{"compound": "Pb2TeCl2", "space_group": "C2/m", "method": "DD-r2SCANH", "calculated VBM–CBM gap [eV]": 2.7}
{"compound": "ZrAgZn", "space_group": "No. 187", "method": "DFT-HSE06", "cell volume per atom [Å³/atom]": 18}
{"compound": "AuCuGaAl", "space_group": "No. 67", "method": "optB88-vdW", "cell volume per atom [Å³/atom]": 16}
{"compound": "B₃PAsSb", "space_group": "No. 8", "method": "PET-OMAD-S (machine-learned potential)", "ΔEf [eV/atom]": 0.0}
{"compound": "InGeGaTe3", "space_group": "I4mm", "system": "+1% biaxial strain in the (100) plane", "method": "PET-OMat-S (machine-learned potential)", "elastic strain energy [meV per atom]": 0.912, "half-trace of the in-plane stress tensor (compression negative) [GPa]": 0.516}
{"compound": "MnPt5", "space_group": "Cmmm", "system": "+2% biaxial strain in the (010) plane, other dimensions held", "method": "DFT-PBEsol", "lowest q = 0 optical phonon frequency ν_opt (minus sign if imaginary) [cm⁻¹]": 91.11}
{"compound": "BaPb₃O₄", "space_group": "No. 107", "system": "+0.75% uniaxial strain parallel to [100]", "method": "SevenNet-0 (machine-learned potential)", "elastic strain energy [meV per atom]": 0.309, "uniaxial stress σ (positive in tension) [GPa]": 0.621}
{"compound": "Sc₂CH₂", "space_group": "No. 164", "system": "lattice parameters set to Sc₂CF₂ values", "method": "HSE06+D3(BJ)", "remark": "without LO-TO splitting", "highest-frequency Γ mode without LO–TO splitting [cm⁻¹]": 997}
{"compound": "BaZn2Ni", "space_group": "R-3m", "method": "DFT-PBEsol", "D(E) averaged from about 0.2 eV below to about 0.2 eV above EF [states/eV per atom]": 0.666, "average vF [10⁵ m/s]": 4.563, "GH [GPa]": 17.84, "E_VRH [GPa]": 48.23, "C11 [GPa]": 113.4, "C12 [GPa]": 45.85}
{"compound": "Sc2Ni2Si", "space_group": "Immm", "system": "-0.75% biaxial strain in the (001) plane", "method": "SevenNet-l3i5 (machine-learned potential)", "remark": "without LO-TO splitting", "highest-frequency Γ mode without LO–TO splitting [cm⁻¹]": 403}
{"compound": "W₂Si", "space_group": "No. 140", "method": "DFT-PBEsol", "bulk resistivity at room temperature [μΩ cm]": 22}
{"compound": "ZrNi₄Ag", "space_group": "No. 216", "system": "+1.2% biaxial strain parallel to (001)", "method": "DFT-r2SCAN", "crystal density [g/cm³]": 9.138, "average nearest-neighbor distance ⟨dNN⟩ [Å]": 2.521, "min. Ni–1NN distance [Å]": 2.386, "d_max from Ni to its first coordination shell [Å]": 2.436, "ε⊥ (normal to the (001) plane) [%]": -1.083}
{"compound": "ZrTiSi", "space_group": "No. 129", "method": "PET-MAD-S 1.6 (machine-learned potential)", "GH [GPa]": 53.73, "E_VRH [GPa]": 138.9, "structural energy difference relative to the P6̄2m form [meV per atom]": 19.28, "ν_VRH": 0.293}
{"compound": "InAl₂NAs₂", "space_group": "No. 44", "system": "-0.75% biaxial strain parallel to (100)", "method": "DFT-PBEsol", "elastic strain energy [meV per atom]": 1.205, "half-trace of the in-plane stress tensor (compression negative) [GPa]": -1.327}
{"compound": "Sc₃InYN₅", "space_group": "No. 160", "method": "DFT-r2SCAN", "hole effective mass mh* harmonically averaged over directions [m_e]": 0.417}
{"compound": "RbAlSi", "space_group": "No. 187", "method": "TASK", "remark": "doubtful", "hole effective mass mh* harmonically averaged over directions [m_e]": 0.286}